DFT results

When SiO₂(101)-supported Pd_6 (α-cristobalite phase, 2.4 –OSiMe3 and 2.4 –OH per nm² of surface) (most favorable adsorption geometry found, cluster unreacted with the surface) is calculated with r2SCAN+rVV10 (remark: this method missed its lab check; may include a change of the surface itself; an atom lies within the surface), the binding energy per atom against free atoms (positive if bound) is 2.61 eV.
We ran DFT-PBEsol on 5-atom Sb cluster on the clean buckled-dimer Ge(100)-p(2×2) surface (most favorable adsorption geometry found, cluster unreacted with the surface) (remark: the same calculation in r2SCAN+rVV10 missed its lab check; may include a change of the surface itself) and found that its binding energy per atom against free atoms (positive if bound) is 3.29 eV and its energy to split into adsorbed clusters of 3 and 2 atoms is -0.21 eV.
When a 4-atom Bi cluster on θ-TaN(0001), with a full layer of NH in the places of the next N (lowest form found, unreacted with the surface) is calculated with DFT-PBEsol (remark: the same calculation in r2SCAN+rVV10 missed its lab check; an idealized termination), the binding energy per atom against free atoms (positive if bound) is 2.47 eV and the energy to split into adsorbed clusters of 2 and 2 atoms is 3.11 eV.